Calculated properties

We ran LDA on a parallel bilayer of H-WTe2 on SnS2 in AbC AbA stacking (sites lettered from the bottom, anions in capitals, strained to a common lattice) (remark: not checked against measurements; rough, as the gap is nearly or fully closed) and found that its interlayer separation measured between the facing planes of atoms is 3.025 Å, its electrostatic potential offset between vacuum plateaus (top minus bottom) is 252.9 mV, its ω$_{shear}$ (rigid layers) is 19.2 cm^-1 and its layer-breathing mode (LBM) frequency for rigid layers is 28.3 cm^-1.
We ran optB86b-vdW on a 180°-rotated CaCl$_{2}$ homobilayer of CdI$_{2}$ type in the AbC AcB stacking (site order: bottom to top, uppercase = anion) (remark: not checked against measurements) and found that its interlayer separation measured between the facing planes of atoms is 2.922 Å, its electrostatic potential offset between vacuum plateaus (top minus bottom) is -68.6 mV, its ω$_{shear}$ (rigid layers) is 22.6 cm^-1, its layer-breathing mode (LBM) frequency for rigid layers is 39.5 cm^-1 and its average electrostatic potential at the top-layer atoms relative to the bottom-layer atoms is -64.8 mV.